First-principles data

Task: estimate the DFT-LDA result for WReS2Se2 (space group P-6m2) (+2.25% biaxial strain in the (0001) plane).
Answer: density of states within about 0.2 eV of the Fermi energy 0.622 states/eV per atom